At the rVV10 level, CHN5O3 (Cc) (-0.8% uniaxial strain along [001]) shows an E(ε) − E(0) of 0.034 meV/atom and a uniaxial stress (+ tensile, − compressive) of -0.116 GPa.
According to MEAM (force field), MoPt2 (Immm) (+2% biaxial strain in the (010) plane) has an E(ε) − E(0) of 12.22 meV/atom and an average of the two in-plane principal stresses (tension taken as positive) of 6.523 GPa.
At the PET-OMat-S (machine-learned potential) level, Al3Fe4Mn (P4/mmm) (-2% uniaxial deformation along [001]) shows an E(ε) − E(0) of 2.368 meV/atom and a uniaxial stress (+ tensile, − compressive) of -3.231 GPa.
At the PET-OMat-S (machine-learned potential) level, BaCl4Sr (P4/mmm) (ε_biax = +2.4% in the (110) plane) shows an E(ε) − E(0) of 7.034 meV/atom and an average of the two in-plane principal stresses (tension taken as positive) of 1.442 GPa.
At the PBEsol level, Ga2SeTe2 (Imm2) (+2.25% uniaxial strain along [100]) shows an E(ε) − E(0) of 2.641 meV/atom and a uniaxial stress (+ tensile, − compressive) of 1.347 GPa.
According to PET-OMAD-S (machine-learned potential), Al4CuIr2 (R-3m) (ε_biax = +1.5% in the (0001) plane) has an E(ε) − E(0) of 6.184 meV/atom and an average of the two in-plane principal stresses (tension taken as positive) of 4.463 GPa.
At the PET-OMat-S (machine-learned potential) level, HfRh5Y4 (P4/mmm) (+1.5% uniaxial deformation along [001]) shows an E(ε) − E(0) of 1.089 meV/atom and a uniaxial stress (+ tensile, − compressive) of 1.139 GPa.
According to r2SCAN, Al4AsN2Sb (Pmm2) (under biaxial strain of +2% in the (100) plane, other dimensions fixed) (remark: doubtful: the k-mesh, or the interpolation on it, may be too coarse) has an E(ε) − E(0) of 10.10 meV/atom and an average of the two in-plane principal stresses (tension taken as positive) of 4.385 GPa.
At the PET-OMAD-S (machine-learned potential) level, beta-WB (Cmcm) (+2.4% biaxial strain in the (001) plane, other dimensions held) shows an E(ε) − E(0) of 23.70 meV/atom and an average of the two in-plane principal stresses (tension taken as positive) of 14.57 GPa.
At the rigid-ion Morse (force field) level, rock-salt SrO (Fm-3m) (+2% biaxial strain in the (110) plane) shows an E(ε) − E(0) of 5.674 meV/atom and an average of the two in-plane principal stresses (tension taken as positive) of 2.602 GPa.
At the PBEsol level, hexagonal Li3Sb (P63/mmc) (+1.2% biaxial strain in the (0001) plane) shows an E(ε) − E(0) of 1.271 meV/atom and an average of the two in-plane principal stresses (tension taken as positive) of 1.050 GPa.
According to PBEsol, Ag2HgSiSe2Te2 (Pm) (-2.4% uniaxial strain along [001]) has an E(ε) − E(0) of 1.997 meV/atom and a uniaxial stress (+ tensile, − compressive) of -0.912 GPa.
According to PET-MAD-S 1.6 (machine-learned potential), C4Ti2VZr (C2/m) (ε_biax = -3.6% in the (001) plane) has an E(ε) − E(0) of 49.15 meV/atom and an average of the two in-plane principal stresses (tension taken as positive) of -22.00 GPa.
According to r2SCAN+rVV10, ScGe2SbTe5 (P3m1) (+2% biaxial strain in the (0001) plane, other dimensions held) has an E(ε) − E(0) of 7.371 meV/atom and an average of the two in-plane principal stresses (tension taken as positive) of 2.002 GPa.
According to r2SCAN+D3(BJ), Sb4Se3 (R-3m) (ε_biax = +1.5% in the (0001) plane) has an E(ε) − E(0) of 3.081 meV/atom and an average of the two in-plane principal stresses (tension taken as positive) of 1.155 GPa.
According to CHGNet 0.3.0 (machine-learned potential), Pt2CoRu5Al8 (I4/mmm) (-1% biaxial strain in the (100) plane) has an E(ε) − E(0) of 1.845 meV/atom and an average of the two in-plane principal stresses (tension taken as positive) of -2.168 GPa.
At the rigid-ion Morse (force field) level, LiNbO3-type ZnSnO3 (R3c) (-0.75% biaxial strain in the (11-20) plane) shows an E(ε) − E(0) of 1.348 meV/atom and an average of the two in-plane principal stresses (tension taken as positive) of -2.622 GPa.
At the PET-OMAD-S+D3(BJ) (machine-learned potential) level, Ga2STe2 (Imm2) (ε_biax = -0.75% in the (100) plane) shows an E(ε) − E(0) of 0.872 meV/atom and an average of the two in-plane principal stresses (tension taken as positive) of -0.724 GPa.
At the PBEsol level, Rh2TaV5 (P-4m2) (ε_biax = -1% in the (001) plane) shows an E(ε) − E(0) of 4.431 meV/atom and an average of the two in-plane principal stresses (tension taken as positive) of -5.069 GPa.
At the PBEsol level, anatase O2Ti (under biaxial strain of -3% in the (001) plane, other dimensions fixed) shows an E(ε) − E(0) of 36.75 meV/atom and an average of the two in-plane principal stresses (tension taken as positive) of -18.22 GPa.
According to MACE-MPA-0 (machine-learned potential), TaTiCo3Cu (R3m) (+2.4% uniaxial strain along [0001]) has an E(ε) − E(0) of 5.080 meV/atom and a uniaxial stress (+ tensile, − compressive) of 5.323 GPa.
At the PBEsol level, O6TeW (Cmmm) (ε_biax = +0.8% in the (100) plane) shows an E(ε) − E(0) of 2.481 meV/atom and an average of the two in-plane principal stresses (tension taken as positive) of 3.602 GPa.
According to EAM (force field), Co2FePd3 (Pmm2) (-0.5% uniaxial deformation along [001]) has an E(ε) − E(0) of 0.144 meV/atom and a uniaxial stress (+ tensile, − compressive) of -0.706 GPa.
According to PET-OMat-S (machine-learned potential), Sr4Te3S (Pm-3m) (+2% uniaxial strain along [001]) has an E(ε) − E(0) of 3.078 meV/atom and a uniaxial stress (+ tensile, − compressive) of 1.331 GPa.
According to rev-vdW-DF2, AlBr12In3 (C2) (ε_biax = +2.4% in the (100) plane) has an E(ε) − E(0) of 4.927 meV/atom and an average of the two in-plane principal stresses (tension taken as positive) of 1.123 GPa.
According to PBEsol, O7SSn4 (R3) ([0001], [1-100] shear strain component = +3%) has an E(ε) − E(0) of 2.514 meV/atom and a shear stress of 2.205 GPa.
According to MACE-MPA-0 (machine-learned potential), wurtzite InAs (P63mc) (+1.6% biaxial strain in the (10-10) plane) has an E(ε) − E(0) of 4.247 meV/atom and an average of the two in-plane principal stresses (tension taken as positive) of 1.417 GPa.
At the SevenNet-0 (machine-learned potential) level, zircon-type O4SiZr (ε_biax = +1% in the (110) plane) shows an E(ε) − E(0) of 2.094 meV/atom and an average of the two in-plane principal stresses (tension taken as positive) of 2.950 GPa.
According to MACE-MPA-0 (machine-learned potential), Ge4Si (R-3m) (ε_biax = +2% in the (11-20) plane) has an E(ε) − E(0) of 8.741 meV/atom and an average of the two in-plane principal stresses (tension taken as positive) of 2.982 GPa.
According to PBEsol, half-Heusler BiNiY (under biaxial strain of +2% in the (001) plane, other dimensions fixed) has an E(ε) − E(0) of 11.31 meV/atom and an average of the two in-plane principal stresses (tension taken as positive) of 4.064 GPa.
At the rigid-ion Morse (force field) level, BaO2Sr (P-6m2) (-2% uniaxial deformation along [11-20]) shows an E(ε) − E(0) of 1.581 meV/atom and a uniaxial stress (+ tensile, − compressive) of -1.348 GPa.
At the GFN1-xTB (tight binding) level, Rh (ε_biax = +1% in the (110) plane) shows an E(ε) − E(0) of 3.592 meV/atom and an average of the two in-plane principal stresses (tension taken as positive) of 3.145 GPa.